Calculated properties

Compound & Case & Theory & Remark & Result \\
\hline
HCHO* → CH₂* + O* on Cp-precovered Rh(111) (1.9 Cp/nm²) & 1.57 nm² cell & r2SCAN+rVV10//rev-vdW-DF2 & the same calculation in rev-vdW-DF2 missed its lab check on clean surfaces' barriers; any barrier to entering the layer is left out; the slab's lower magnetic state isn't used & energy of the transition state relative to the gas-phase reactant -0.25 eV \\
reaction Ru(C2H5)Cp(CO)2* → Ru(cyclo[CCHCHCHCH])(C2H5)(CO)2* + H* on Ru(10-15) precovered with 8.9 O per nm² & 1.69 nm² cell & RPBE//rev-vdW-DF2 & the layer has a lower arrangement that the search missed; the layer rearranges into a higher form than its reference, and a lower one may exist; the search may have missed a lower arrangement of the layer & energy of the transition state relative to the gas-phase reactant 0.83 eV \\
decomposition of adsorbed Mo(C₆H₆)(CO)₃ to adsorbed Mo(C₆H₆)(CO)₂ and CO over the molybdenum (110) surface with 9.1 preadsorbed CO per square nanometer & 1.75 nm² cell & rev-vdW-DF2 & this method missed its lab check on clean surfaces' barriers; the barrier may be too high, as the path starts above the reactants' lowest state; any barrier to entering the layer is left out & energy of the transition state relative to the gas-phase reactant -3.01 eV \\
Cu(hfac)(cod)* → Cu(cyclo[CH₂CH₂CHCHCH₂CHCHCH])(hfac)* + H* on the Al-terminated θ-CuAl₂(001) surface with 3.8 C₂H₅ nm⁻² preadsorbed & 1.83 nm² cell, cod: 1,5-cyclooctadiene, hfac: hexafluoroacetylacetonate & rev-vdW-DF2 & this method missed its lab check on clean surfaces' barriers; the surface itself rearranges; the layer rearranges into a higher form than its reference, and a lower one may exist & energy of the transition state relative to the gas-phase reactant -0.87 eV \\
dissociation of adsorbed Si₂Cl₆ into SiCl₂SiCl₃* and Cl* on Si-terminated Mo₃Si(110) bearing 3.0 PF₃ per nm² & 1.35 nm² cell & rev-vdW-DF2 & this method missed its lab check on clean surfaces' barriers; the layer rearranges into a higher form than its reference, and a lower one may exist; any barrier to entering the layer is left out & energy of the transition state relative to the gas-phase reactant -0.24 eV \\
*SiH₃F → *SiH₃ + *F on the Co/Si-terminated CoSi₂(110) facet & - & r2SCAN+rVV10//rev-vdW-DF2 & the same calculation in rev-vdW-DF2 missed its lab check; it probably has a faster way to split; only an estimate, as no saddle converged; a reactant or product has no intact minimum & energy of the transition state relative to the gas-phase reactant -0.28 eV \\
reaction AlH3(N(CH3)3)* → AlH2(N(CH3)3)* + H* on Al-terminated Al3Ti(110) precovered with 6.4 I per nm² & 1.4 nm² cell & r2SCAN+rVV10//rev-vdW-DF2 & the same calculation in rev-vdW-DF2 missed its lab check on clean surfaces' barriers; the layer has a lower arrangement that the search missed; any barrier to entering the layer is left out & energy of the transition state relative to the gas-phase reactant -1.13 eV \\
Si₃H₈* dissociation to SiH₃SiH₂* and SiH₃* on the Si-terminated NbSi₂(10-12) surface at a precoverage of 6.5 Br nm⁻² & 1.53 nm² cell & rev-vdW-DF2 & this method missed its lab check on clean surfaces' barriers; the surface itself rearranges; the layer rearranges into a higher form than its reference, and a lower one may exist; only an estimate, as no saddle converged & energy of the transition state relative to the gas-phase reactant 1.70 eV \\
elementary step SiH₃N(CH₃)₂(ads) → SiH₂N(CH₃)₂(ads) + H(ads) on Ni-terminated δ-Ni₂Si(100) (cell axes b < a < c) at Ni precoverage of 22.9 nm⁻² & 1.05 nm² cell & rev-vdW-DF2 & this method missed its lab check on clean surfaces' barriers & energy of the transition state relative to the gas-phase reactant -2.63 eV; energy of the transition state less that on the clean surface, both relative to the gas -0.53 eV \\
elementary step CH₃CH₂I* ⟶ CH₃CHI* + H* on an Ir(111) surface precovered with hexafluoroacetylacetonate at 1.9 nm⁻² & 1.61 nm² cell, hfac: hexafluoroacetylacetonate & RPBE//rev-vdW-DF2 & any barrier to entering the layer is left out & energy of the transition state relative to the gas-phase reactant 1.55 eV \\
reaction AlI₃* → AlI₂* + I* on Al/Sc-terminated Al₃Sc(111) precovered with 3.0 (Cp) per nm² & 2.03 nm² cell & r2SCAN+rVV10//rev-vdW-DF2 & the same calculation in rev-vdW-DF2 missed its lab check on clean surfaces' barriers; may include a further rebuilding of the surface; any barrier to entering the layer is left out & energy of the transition state relative to the gas-phase reactant -0.59 eV \\
the reaction H2* → 2 H* on Si-terminated C54-TiSi2(111) precovered with 10.3 Cl per nm² & 1.36 nm² cell & r2SCAN+rVV10//rev-vdW-DF2 & the same calculation in rev-vdW-DF2 missed its lab check on clean surfaces' barriers; the layer has a lower arrangement that the search missed; the barrier may be far too high, as the path may not begin at the reactant's lowest pose; the surface itself rearranges; counts from the reactant's rearranged layer; the top may be too high, as its layer is in a higher form than the reactant's; may include a further rebuilding of the surface & energy of the transition state relative to the gas-phase reactant 0.35 eV; energy of the transition state less that on the clean surface, both relative to the gas 0.25 eV \\